First-principles data

1. clean TiN(100) surface, reaction [C3H7O]* + MoO2Cl2 → Cl* + [C3H7O]MoO2Cl at a full inhibitor layer of isopropanol (bound by iPrOH → C3H7O* + ½ H2; 5.0 per nm²), 1.78 nm² supercell, gas pressure 10 Pa: transition-state theory on r2SCAN+rVV10 (remark: not checked against measurements; from a constrained structure, not a true saddle; its electronic state is in doubt; the adsorbed precursor is ionized, so this holds only at about one per cell; the products lie above the transition state; the top may be a constrained point on the way into the layer; with estimated vibrations) Arrhenius activation energy of the reaction from the adsorbed state at 400 °C 0.84 eV, log10 of the frequency factor for reaction of the adsorbed molecule in s⁻¹ at 400 °C 10.9, common logarithm of the forward reaction rate coefficient (per second, from the adsorbed state) at 400 °C 4.6
2. amorphous WO3 with 4.1 OH per nm² (a model of tungsten's native oxide), carrying the product of O-H* + MoOCl4 → O-MoOCl3* + HCl, reaction MoOCl3* + H2 → MoHOCl2* + HCl, 1.46 nm² cell, gas at 10 Pa: transition-state theory on rev-vdW-DF2//r2SCAN+rVV10 (remark: not checked against measurements; one patch of a glass that a learned potential made; the precursor's own reaction is doubtful; the reference surface relaxed to a lower form) Arrhenius activation energy of the reaction from the adsorbed state at 250 °C 1.33 eV, common logarithm of the forward reaction rate coefficient (per second, from the adsorbed state) at 250 °C -2.6, log10 of the backward rate constant (s⁻¹) at 250 °C 7.5, Arrhenius activation energy for desorption of the gaseous product at 250 °C 0.21 eV, log10 of the first-order rate constant for desorption of the gaseous product in s⁻¹ at 250 °C 12.4, log10 of the reactive sticking coefficient at 250 °C -15.4